First-principles data

Formula & Case & Method & Remark & ¹⁷O quadrupolar coupling constant C_Q [MHz] & Quadrupolar asymmetry parameter η$_{Q}$ \\
\hline
amorphous InGaZnO4 & O atom (neighbours Zn at 1.98 Å (which has 4 O), In at 2.19 Å (6 O), In at 2.23 Å (5 O), In at 2.24 Å (6 O); 2.63 Å from the defect) at an O vacancy holding one H (charge +1; as H on metal; the missing O was bonded to 2 In and 2 Zn; nearest metals Zn at 1.9 Å, In at 2.0 Å, In at 2.4 Å, Zn at 2.5 Å and Zn at 3.8 Å) & LAK on r²SCAN geometries & such values missed their lab check; a learned potential made the glass & -1.56 & 0.64 \\